Q: What does r2SCAN meta-GGA give for La3AlVS7 in P63?
A: The average on-site harmonic force constant for lanthanum is 114 N/m, the average on-site harmonic force constant for aluminum is 215 N/m, the average on-site harmonic force constant for vanadium is 136 N/m and the average on-site harmonic force constant for sulfur is 116 N/m.

Task: estimate the r2SCAN meta-GGA result for ZnAlPSe in R3m (for T = 600 K).
Answer: lattice contribution to the thermal conductivity 11 W/mK, isotopically pure lattice thermal conductivity 11 W/mK, lattice thermal conductivity including grain-boundary scattering (100 nm grains) 6.4 W/mK, phonon thermal diffusivity D_ph 5.8 mm²/s, C_V 1.87 MJ/(m³ K) and anharmonic linewidth/frequency (heat-capacity-weighted, %) 1.9